| crystal | symmetry | case | functional | result |
|---|---|---|---|---|
| ordered Ga0.75Al0.25Te0.25Se0.75 | No. 156 | carriers: holes | PBEsol, with HSE06's band energies | ρ_acoustic/ρ_total for holes, to the nearest 5% 0.00 %; hole DOS effective mass from the HSE06 band structure 0.59 m0 |
| Rb3KAu3Br | R-3m | carriers: holes | PBEsol, with HSE06's band energies | ρ_acoustic/ρ_total for holes, to the nearest 5% 0.00 %; hole DOS effective mass from the HSE06 band structure 0.22 m0 |
| LiAl3SiSb2 | No. 156 | carriers: holes | PBEsol, with HSE06's band energies | ρ_acoustic/ρ_total for holes, to the nearest 5% 15 %; hole DOS effective mass from the HSE06 band structure 0.38 m0 |
| BeSiSb2 | No. 33 | - | PBEsol, with HSE06's band energies | ρ_acoustic/ρ_total for holes, to the nearest 5% 20 %; momentum scattering time of holes 500 fs; μ_h (best axis, full matrix elements) 4600 cm2/V·s; thermopower magnitude at a hole density of 10¹⁸ cm⁻³ from the same model 270 uV/K; hole DOS effective mass from the HSE06 band structure 0.26 m0; hole weighted mobility μ_w (mobility × DOS mass^(3/2)) 430 cm2/V·s |
| CdBe5Se6 | No. 146 | - | PBEsol, with HSE06's band energies | ρ_acoustic/ρ_total for holes, to the nearest 5% 5 %; momentum scattering time of holes 52 fs; hole mobility μ_h along the tetragonal, trigonal or hexagonal c axis 73 cm2/V·s; μ_h (best axis, full matrix elements) 170 cm2/V·s; thermopower magnitude at a hole density of 10¹⁸ cm⁻³ from the same model 390 uV/K; hole DOS effective mass from the HSE06 band structure 0.61 m0 |
| half-Heusler ZrPdSn | - | - | PBEsol, with HSE06's band energies | ρ_acoustic/ρ_total for holes, to the nearest 5% 25 %; momentum scattering time of holes 73 fs; μ_h (best axis, full matrix elements) 150 cm2/V·s; thermopower magnitude at a hole density of 10¹⁸ cm⁻³ from the same model 510 uV/K; hole DOS effective mass from the HSE06 band structure 1.54 m0; hole weighted mobility μ_w (mobility × DOS mass^(3/2)) 280 cm2/V·s |
| WSeS | No. 160 | carriers: holes | PBEsol, with HSE06's band energies | ρ_acoustic/ρ_total for holes, to the nearest 5% 60 %; hole DOS effective mass from the HSE06 band structure 0.59 m0 |
| 2H-MoSe2 | No. 194 | - | PBEsol, with HSE06's band energies | ρ_acoustic/ρ_total for holes, to the nearest 5% 55 %; momentum scattering time of holes 82 fs; hole mobility μ_h along the tetragonal, trigonal or hexagonal c axis 100 cm2/V·s; μ_h (best axis, full matrix elements) 180 cm2/V·s; thermopower magnitude at a hole density of 10¹⁸ cm⁻³ from the same model 440 uV/K; hole DOS effective mass from the HSE06 band structure 0.89 m0 |
| 3R-MoS2 | - | carriers: holes | PBEsol, with HSE06's band energies | ρ_acoustic/ρ_total for holes, to the nearest 5% 75 %; hole DOS effective mass from the HSE06 band structure 0.61 m0 |
| chalcopyrite CuBTe2 | - | carriers: holes | PBEsol, with HSE06's band energies | ρ_acoustic/ρ_total for holes, to the nearest 5% 25 %; hole DOS effective mass from the HSE06 band structure 0.33 m0 |
| 2H-SnS2 | No. 164 | carriers: holes | PBEsol, with HSE06's band energies | ρ_acoustic/ρ_total for holes, to the nearest 5% 40 %; hole DOS effective mass from the HSE06 band structure 4.73 m0 |
| beta-GaS | - | - | PBEsol, with HSE06's band energies | ρ_acoustic/ρ_total for holes, to the nearest 5% 10 %; momentum scattering time of holes 19 fs; hole mobility μ_h along the tetragonal, trigonal or hexagonal c axis 130 cm2/V·s; μ_h (best axis, full matrix elements) 130 cm2/V·s; thermopower magnitude at a hole density of 10¹⁸ cm⁻³ from the same model 460 uV/K; hole DOS effective mass from the HSE06 band structure 1.20 m0 |
| TbVO4 | No. 141 | - | PBEsol, with HSE06's band energies | ρ_acoustic/ρ_total for holes, to the nearest 5% 5 %; momentum scattering time of holes 5 fs; hole mobility μ_h along the tetragonal, trigonal or hexagonal c axis 1 cm2/V·s; μ_h (best axis, full matrix elements) 2 cm2/V·s; thermopower magnitude at a hole density of 10¹⁸ cm⁻³ from the same model 670 uV/K; hole DOS effective mass from the HSE06 band structure 6.10 m0 |
| monoclinic ZnAs2 | - | - | PBEsol, with HSE06's band energies | ρ_acoustic/ρ_total for holes, to the nearest 5% 5 %; momentum scattering time of holes 32 fs; μ_h (best axis, full matrix elements) 370 cm2/V·s; thermopower magnitude at a hole density of 10¹⁸ cm⁻³ from the same model 450 uV/K; hole DOS effective mass from the HSE06 band structure 0.85 m0; hole weighted mobility μ_w (mobility × DOS mass^(3/2)) 120 cm2/V·s |
| Hg2GeSe4 | No. 121 | carriers: holes | PBEsol, with HSE06's band energies | ρ_acoustic/ρ_total for holes, to the nearest 5% 0.00 %; hole DOS effective mass from the HSE06 band structure 0.37 m0 |
| Cu2ZnHfTe4 | P-42m | carriers: holes | PBEsol, with HSE06's band energies | ρ_acoustic/ρ_total for holes, to the nearest 5% 5 %; hole DOS effective mass from the HSE06 band structure 0.55 m0 |